First-principles data

Compound, Space group, Case, Method, Remark, Result
the first transition state in the aqueous cleavage of the Si-O bond of Si(OSiH3)2(O⁻)-OSiH3 (a cluster model of SiO2 in an alkali) by water (helped by H3PO4), -, "3 further explicit waters, etchant at 1 mol/L, associative path; at this point: Si-O forms", B3LYP-D4/C-PCM, -, r(Si–O_leaving) 1.682 Å; imaginary frequency (absolute value) 101 cm-1; length of the forming Si–O bond 2.288 Å; entering group–reaction centre–leaving group angle 176 degrees
an O vacancy near the interface of orthorhombic HfO2(100) on amorphous Al2O3, -, "1.9 Å into the amorphous Al2O3 from interface 2, at a site bonded to 3 Al, Fermi level at the VBM of orthorhombic HfO2, against O2 molecules", DFT-HSE06, one site in one model; a lower structure may be missing; not checked against measurements, formation energy (q = +2) -1.16 eV
amorphous SiO2 bearing 2.1 trimethylsiloxy (OSiMe3) groups and 2.1 OH per nm², -, "Br atom (bonded to Hf; Br-Hf 2.56 Å; one of 2 alike) of intact adsorbed HfBr4, adsorption density 0.69 nm⁻²", HSE06 ΔSCF on r2SCAN+rVV10 geometries, "its lab check passed, but had no case like this; one small patch, and a learned potential made the glass; the surface is metastable, as it has a lower form", "Br 3d5/2 core-level binding energy (CLBE, from the surface's pre-adsorption vacuum level, aligned to one measured peak) 73.39 eV"
Al3Sc, Pm-3m, "Bi migration by the vacancy mechanism, on Al's site, paired with a vacancy of Al", DFT-r2SCAN, -, Bader charge on Bi at the saddle point -1.29 e; m_Bi at the TS 0 Bohr magnetons; saddle-point relaxation volume 15.1 Å^3; nearest bismuth-scandium distance at the transition state 2.90 Å; nearest bismuth-aluminum distance at the transition state 3.00 Å
bare α-Al2O3(0001), -, "C atom (bonded to 2 H, N and C; one of 2 alike) of intact adsorbed HNEt2, coverage 0.73 per nm²", PBEsol ΔSCF on r2SCAN+rVV10 geometries, not checked against measurements, "core-level C 1s binding-energy shift (relative to C bonded to 2 H, N and C in gaseous HNEt2) 0.25 eV"
pristine platinum (111) substrate, -, "W atom (in C5O5W; bonded to 5 C, and to 2 Pt of the surface) of the adsorbed product of the step W(CO)6 → W(CO)5* + CO*, adsorption density 0.94 nm⁻²", RPBE ΔSCF on r2SCAN+rVV10 geometries, "its lab check passed, but had no case like this; the program warned about the relaxation's electronic state; its calibration, in a metal, may not carry over; the product may have lower forms; less sure for a transition metal in a compound", BE(W 4f7/2) relative to the Fermi edge with single-line experimental calibration 31.11 eV
hydrogenated amorphous SiC with 42 atomic percent hydrogen (simulated as Si40C44H60), -, "reaction Si-CH3 + CH3OH → Si-OCH3 + CH4 of one molecule with one Si-CH3 bond, single Si–C bond (1.87 Å) selected for a low-lying transition state, with the Si under attack coordinated by 1 H + 3 C and the leaving C coordinated by 3 H + 1 Si, angles to the bond 107°, 112° and 114°", PBE0-D3(BJ) on r2SCAN+rVV10 geometries, the glass is a bond-switching model, "theoretical band gap E_g at Γ of the pristine host (no molecule present) 4.32 eV; theoretical E_g (supercell, Γ, pre-reaction complex) 4.32 eV; theoretical E_LUMO − E_HOMO at Γ for the TS cell 4.29 eV; theoretical product-state energy gap of the cell at the Gamma point 4.33 eV"
clean Ru(0001) surface after addition of 4.0 Cl/nm², -, "recoil ejection of RuCl from the surface, kick along the outward normal to the group fragment of 1 Ru and 1 Cl as a whole with ligands that it shared with its neighbours, which has 9 Ru-Ru and 2 Cl-Ru bonds to the surface and whose Ru lies 1.95 Å below the highest atom, 0.76 nm² cell at 0 K", r2SCAN molecular dynamics, not checked against measurements, outward kinetic energy left to the fragment of 1 Ru and 1 Cl once it has escaped (estimated after a recoil of 9.425 eV) 0.31 eV; outward kinetic energy left to the fragment of 1 Ru and 1 Cl once it has escaped (estimated after a recoil of 12.53 eV) 3.53 eV
amorphous In-Ga oxide (In:Ga = 1:1), -, "O atom (neighbours Ga at 1.90 Å (which has 4 O), Ga at 1.93 Å (4 O), Ga at 1.98 Å (5 O); 2.38 Å from the defect) at an O vacancy (charge 0; the missing O was bonded to 3 Ga; nearest metals Ga at 1.5 Å, Ga at 1.6 Å, Ga at 2.4 Å, In at 3.4 Å and Ga at 3.4 Å)", HSE06 ΔSCF on r2SCAN geometries, not checked against measurements; a learned potential made the glass, "E_B(O 1s) − ⟨E_B(O 1s, defect-free film)⟩ 0.68 eV"
monoclinic ZrO2, "P2_1/c, No. 14", Gd_{Zr}, DD-RSH-CAM, this method missed its lab check; 4f levels left out, (−1/+1) charge transition level above the VBM 1.58 eV; (−1/+1) charge transition level below the CBM 4.75 eV
wurtzite-type AlN containing Hf at 6.25% of cation sites and charge-balancing cation vacancies at 2.08% of cation sites, -, "(0001) film, biaxial strain ε = +1%, one Al44Hf3N48 quasirandom cell, lowest-lying unconstrained +P to −P path found, 48 f.u.", DFT-PBEsol, not checked against measurements, switching barrier E_b 74.7 meV per formula unit
homogeneous gas reaction in which SnCl2 and Ga(CH3)3 swap ligands to yield Sn(CH3)Cl and Ga(CH3)2Cl, -, -, collision-limit rate theory on CCSD(T)//ωB97X-D3(BJ), "not checked against measurements; no saddle was found, and the real rate may be far lower", log10 of an upper limit on the rate constant (cm³ molecule⁻¹ s⁻¹) at 100 °C in the high-pressure limit -10.1; log10 of an upper limit on the rate constant (cm³ molecule⁻¹ s⁻¹) at 200 °C in the high-pressure limit -9.9; log10 of an upper limit on the rate constant (cm³ molecule⁻¹ s⁻¹) at 300 °C in the high-pressure limit -9.8; log10 of an upper limit on the rate constant (cm³ molecule⁻¹ s⁻¹) at 400 °C in the high-pressure limit -9.7
amorphous SiO_x (x = 1.5) in a supercell of composition Si44O66, -, "reaction Si-O + H2 → Si-H + H-O of one molecule with one Si-O bond, one typical site, bond length 1.62 Å, attacked Si bound to 3 O and 1 Si, leaving O bound to 2 Si with a bond angle of 148°", r2SCAN+rVV10, "barely checked against measurements; the glass is a bond-switching model; probably about 0.2 eV too low, to judge by coupled cluster on molecules", transition-state energy relative to the gas-phase molecule and pristine glass 2.65 eV; E_TS − E(lowest state of the molecule beside the bond) 2.70 eV
"hydroxylated (111) surface of bixbyite Y2O3 with 3.1 bridging OH groups per nm², following adsorption of 0.5 HCl per nm²", -, "removal of one surface atom as H2O(g), surface area of 1.94 nm² per cell", HSE06//r2SCAN+rVV10, not checked against measurements; an upper bound, "energy required for removal at the least strongly held site found, any ligands being taken from the surface 1.89 eV"
a-InZnO (In:Zn = 2:1), -, "O atom (bonded to 4 In; 3.44 Å from the defect) at an O vacancy holding one H (charge -1; as H on metal; the missing O was bonded to 3 In; nearest metals In at 1.9 Å, In at 2.0 Å, In at 2.7 Å, Zn at 3.0 Å and Zn at 3.1 Å)", DFT-r2SCAN, "not checked against measurements; a learned potential made the glass; it may ionize in a larger cell; metals trap two of the electrons, and in HSE06 such forms are almost never as stable as charge +1; without the cell's charged background, about 0.2 eV higher per unit of positive charge; with the core hole its sign may differ", "initial-state O 1s binding energy relative to the average for oxygen in the defect-free film 0.83 eV; initial-state contribution to the O 1s binding energy shift, referenced to the same atom with no defect present 0.26 eV"
amorphous Al2O3 on β-Ga2O3(-201), -, O atom (bonded to 3 Ga at 1.86 to 1.95 Å; 2.5 Å from the defect's centre; 6.0 Å into the β-Ga2O3 from the other interface) at an O vacancy (charge 0; 6.0 Å into the β-Ga2O3 from the interface) in a stack, HSE06 ΔSCF, atoms' shifts narrowly missed their lab check; one small model of the interface; the glass has partly ordered, O 1s binding energy shift with respect to the same atom without the defect 0.20 eV
bare InP(111)A(2×2) slab, -, "reaction Si2H6(g) → SiH3* + SiH3* (dissociative adsorption; SiH3 goes to the In atom and SiH3 to the P atom) at two bonded surface atoms (bare In and bare P), A = 1.80 nm² per surface cell", r2SCAN+rVV10, -, "ZPE(TS) − ZPE(adsorbed state) -0.03 eV; ΔZPE of the transition state relative to the separated reactants 0.00 eV; ΔE_ZPE of adsorption, prior to reaction 0.03 eV; zero-point vibrational contribution to the energy of reaction, with the separated reactants as the zero of energy and the product as the final state 0.04 eV"
m-HfO2, -, "In_{Hf}-H_{i} pair, charge -1, spin 1/2, about C1 symmetry, nucleus: Hf with 7 O at 2.04 to 2.26 Å, 5.65 Å from the atom with the most spin", DD-PBE0 on HSE06 geometries, "hardly checked against measurements for such a metal; this charge is never the stable one; the orbital term is left out, and may be large; the isotropic part lacks core polarization", ¹⁷⁷Hf Fermi contact hyperfine interaction 16.9 MHz; ¹⁷⁷Hf dipolar HFC A_dip (A∥ = A_iso + 2A_dip) -0.41 MHz
amorphous In-Ga-Zn oxide (In:Ga:Zn = 2:1:3), -, "O atom (bonded to 2 In and 1 Zn; to 3 In and 1 Zn without the defect; 3.09 Å from the defect) at interstitial H (charge -1; as H on metal; nearest metals Zn at 1.7 Å, In at 1.9 Å, Zn at 2.9 Å, Zn at 3.4 Å and Ga at 3.5 Å)", LAK on r2SCAN geometries, such values missed their lab check; a learned potential made the glass; usually not the lowest form at this charge; includes a lasting rearrangement of the glass, nuclear quadrupole coupling constant C_Q of ¹⁷O 3.32 MHz
"ZrO2 + 6.25 at.% In (cation basis), orthorhombic Pbca, antipolar, with 1.56% of O sites empty to balance the dopant charge", -, "epitaxial constraint: polar phase (001), biaxial strain 0%, orientation of lowest energy for this phase, 1 SQS, Zr30In2O63", DFT (LDA), not checked against measurements, ΔE relative to the polar Pca2_1 film -9.9 meV per formula unit
"calcium-doped Hf0.5Zr0.5O2 in the polar Pca2_1 phase, Ca on 6.25% of cation sites with compensating V_O on 3.12% of O sites", -, "(111) film, 0% biaxial strain, Hf15Zr15Ca2O62 SQS cell, homogeneous polarization switching via Pbcm with O crossing the cation planes", DFT-PBEsol, not checked against measurements, switching barrier E_b 144.3 meV per formula unit; E_reversed − E_initial (dopants fixed in place) 1.0 meV per formula unit; half the switched polarization along c 63.9 μC cm⁻²
neutral hydrolysis of the Ta–N bond of TaO(OH)2-NHTaO(OH)2 (a model cluster for the oxidized tantalum nitride surface) in water, -, "extra explicit H2O: 3, medium: pure water, reaction: hydrolysis", ωB97M-V/C-PCM//B3LYP-D4, "this method missed its lab check; the metal has fewer neighbors than in many solids, so may react far more easily than its film; the metal may hold too few waters; ωB97M-V's barriers on metals are below measured ones; forms with a further bridge, which can be much lower, were left out", "overall free-energy barrier ΔG‡ (25 °C, largest climb from the reactants or any earlier minimum) 56.0 kJ mol⁻¹; log10 of the per-bond transition state theory rate in s⁻¹ at 25 °C in pure H2O 3.0"
amorphous InGaZnO4 surface carrying 6.9 × 10¹⁴ OH/cm², -, "those unreacted O-H bonds that were held in place (4 per cell) around the step O-H* + O-MoO2Cl* → (O)2MoO2* + HCl (earlier: MoO2Cl2 binds at O-H and loses Cl as HCl), in-plane cell area of 1.2 nm²", finite-field PBEsol, "not checked against measurements; one small patch, and a learned potential made the glass; each bond is taken as a local mode", total stretching-mode intensity I_IR before the reaction step (surface-normal field) 59 km/mol
H3PO4-mediated Ge–O bond scission in the GeO2 model cluster Ge(OH)3-OGe(OH)3 in water, -, "+1 explicit H2O, [etchant] = 1 M, associative route", PBE0-D3(BJ)/SMD//B3LYP-D4, this method missed its lab check; the change with temperature is unreliable, log10(k_Eyring/s⁻¹) per bond at 80 °C with 1 mol/L etchant 6.0; log10(k_Eyring/s⁻¹) per bond at 160 °C with 1 mol/L etchant 5.7